{"compound": "CoPtSi₂", "space_group": "P2₁, #4", "system": "biaxial ε∥ = -3%, (001) plane", "method": "DFT (PBE)", "lattice constant a [Å]": 4.449, "lattice constant b [Å]": 4.536, "lattice constant c [Å]": 5.102, "density [g/cm³]": 10.01, "mean distance to the nearest neighbour [Å]": 2.371, "shortest distance from Pt to its first shell of neighbours [Å]": 2.452}
{"compound": "Ba₂FeO₆Ta", "space_group": "P4/mmm, #123", "system": "under 9 GPa pressure", "method": "DFT (PBEsol)", "lattice constant a [Å]": 3.933, "lattice constant c [Å]": 7.982, "density [g/cm³]": 8.169, "mean distance to the nearest neighbour [Å]": 2.104, "shortest distance from Ta to its first shell of neighbours [Å]": 1.951, "longest distance from Ta to its first shell of neighbours [Å]": 1.967}
{"compound": "P₂PtSe₆Sn", "space_group": "C2, #5", "system": "-0.5% [001] uniaxial strain", "method": "rev-vdW-DF2", "lattice constant a [Å]": 6.651, "lattice constant b [Å]": 11.56, "lattice constant c [Å]": 7.003, "density [g/cm³]": 5.412, "mean distance to the nearest neighbour [Å]": 2.307, "shortest distance from Sn to its first shell of neighbours [Å]": 2.858}
{"compound": "MoS₂Se₂W", "space_group": "P-6m2, #187", "system": "-1% [1-100] uniaxial strain", "method": "PBE+D3(BJ)", "lattice constant a [Å]": 3.190, "lattice constant c [Å]": 12.42, "density [g/cm³]": 7.569, "mean distance to the nearest neighbour [Å]": 2.461, "shortest distance from Mo to its first shell of neighbours [Å]": 2.406, "longest distance from Mo to its first shell of neighbours [Å]": 2.414}
{"compound": "C₃GeSi₄", "space_group": "Pm, #6", "method": "DFT (PBEsol)", "lattice constant a [Å]": 5.405, "lattice constant b [Å]": 3.186, "lattice constant c [Å]": 5.788, "density [g/cm³]": 3.682, "mean distance to the nearest neighbour [Å]": 1.950, "β of the conventional cell [°]": 90.32}
{"compound": "Al₂GaInNi₄", "space_group": "Pmmm, #47", "method": "DFT (PBEsol)", "lattice constant a [Å]": 2.896, "lattice constant b [Å]": 5.864, "lattice constant c [Å]": 5.925, "density [g/cm³]": 7.810, "mean distance to the nearest neighbour [Å]": 2.486}
{"compound": "AgCr₂F₁₂Li₃", "space_group": "P-3, #147", "method": "PBE+U", "lattice constant a [Å]": 5.120, "lattice constant c [Å]": 9.690}
{"compound": "Br₃ClNa₄", "space_group": "Pm-3m, #221", "method": "DFT (PBEsol)", "lattice constant a [Å]": 5.862, "density [g/cm³]": 3.027, "mean distance to the nearest neighbour [Å]": 2.931, "shortest distance from Na to its first shell of neighbours [Å]": 2.931, "longest distance from Na to its first shell of neighbours [Å]": 2.931}
{"compound": "Pb3HgSnS5", "space_group": "I4mm", "method": "DFT (PBEsol)", "lattice constant a [Å]": 4.122, "lattice constant c [Å]": 28.70, "density [g/cm³]": 7.502, "mean distance to the nearest neighbour [Å]": 2.755, "shortest distance from S to its first shell of neighbours [Å]": 2.629, "longest distance from S to its first shell of neighbours [Å]": 3.102}
{"compound": "GeSiSn₂", "space_group": "P-4m2, #115", "method": "DFT (PBEsol)", "lattice constant a [Å]": 4.285, "lattice constant c [Å]": 6.043, "density [g/cm³]": 5.062, "mean distance to the nearest neighbour [Å]": 2.614, "shortest distance from Si to its first shell of neighbours [Å]": 2.606, "longest distance from Si to its first shell of neighbours [Å]": 2.606}
{"compound": "C₅GeSi₆", "space_group": "Cm, #8", "system": "biaxial ε∥ = +2.4%, (001) plane", "method": "DFT (PBE)", "lattice constant a [Å]": 14.57, "lattice constant b [Å]": 3.248, "lattice constant c [Å]": 6.484, "density [g/cm³]": 3.352, "mean distance to the nearest neighbour [Å]": 1.959, "shortest distance from Ge to its first shell of neighbours [Å]": 2.249}
{"compound": "F₆GdRbZn", "space_group": "P2₁/m, #11", "method": "PBE+U", "lattice constant a [Å]": 6.851, "lattice constant b [Å]": 6.212, "lattice constant c [Å]": 7.533, "β of the conventional cell [°]": 112.7}
{"compound": "alpha-cristobalite GeO₂", "space_group": "P4₁2₁2, #92", "system": "biaxial ε∥ = +0.8%, (110) plane", "experiment": "unstrained GeO2 (rutile, P42/mnm): density 6.26 g/cm³ (X-ray); unstrained GeO2 (α-cristobalite type, P41212): a = 4.99, c = 7.06 Å", "method": "DFT (PBEsol)", "lattice constant a [Å]": 4.988, "lattice constant c [Å]": 7.243, "density [g/cm³]": 3.857, "mean distance to the nearest neighbour [Å]": 1.753, "shortest distance from O to its first shell of neighbours [Å]": 1.753, "longest distance from O to its first shell of neighbours [Å]": 1.756}
{"compound": "AlI₂Pd₄Ti", "space_group": "Imm2, #44", "method": "PBE+D3(BJ)", "lattice constant a [Å]": 3.852, "lattice constant b [Å]": 4.053, "lattice constant c [Å]": 20.49, "density [g/cm³]": 7.831, "mean distance to the nearest neighbour [Å]": 2.649, "shortest distance from Pd to its first shell of neighbours [Å]": 2.523}
{"compound": "Zr3NbMo2N6", "space_group": "Cm", "system": "+1% biaxial strain in the (010) plane", "method": "r2SCAN meta-GGA", "lattice constant a [Å]": 15.70, "lattice constant b [Å]": 3.088, "lattice constant c [Å]": 5.770, "density [g/cm³]": 7.628, "mean distance to the nearest neighbour [Å]": 2.210, "shortest distance from Mo to its first shell of neighbours [Å]": 2.210}
{"compound": "N₄TaW₃", "space_group": "Amm2, #38", "method": "DFT (PBE)", "lattice constant a [Å]": 2.893, "lattice constant b [Å]": 5.803, "lattice constant c [Å]": 10.02, "density [g/cm³]": 15.57, "mean distance to the nearest neighbour [Å]": 2.205, "shortest distance from N to its first shell of neighbours [Å]": 2.200}